First-principles data

ωB97M-V/SMD//B3LYP-D4 gives the transition state in the aqueous cleavage of the Sn-N bond of SnF3-NHSn(OH)3 (a cluster model of the oxidised surface of a nitride of Sn) by acid hydrolysis with H3O⁺ (3 further explicit waters, etchant at 1 mol/L, hydrolysis; at this point: Sn-N breaks and H transfer) a WBI of the Sn–N bond to the leaving group of 0.05, a partial charge on the central Sn from IAO population analysis of 2.09 e and a leaving-nitrogen IAO charge of -0.97 e.
ωB97M-V/SMD//B3LYP-D4 gives the third transition state in the aqueous cleavage of the Sn-N bond of SnF3-NHSn(OH)3 (a cluster model of the oxidised surface of a nitride of Sn) by HF2⁻ (3 further explicit waters, etchant at 1 mol/L, a path on which the metal first binds the new group; at this point: Sn-O forms, Sn-N breaks and H transfer) a WBI of the Sn–N bond to the leaving group of 0.12, a partial charge on the central Sn from IAO population analysis of 2.10 e, a leaving-nitrogen IAO charge of -0.98 e and a Wiberg index of the developing Sn···O bond of 0.37.